{"formula": "amorphous Ru36Mo24N40", "case": "melt-quenched", "xc": "r2SCAN on PBEsol geometries", "remark": "some light atoms bonded to each other; not fully relaxed; a learned potential made the glass", "Fermi-level density of states [states/(eV atom)]": 0.55}